Computed values

- Ni5Ga2Si (nickel gallium silicide) in I4/mmm, tetragonal, (100) face, d_slab = 7.3 Å: PBEsol workfunction 4.83 eV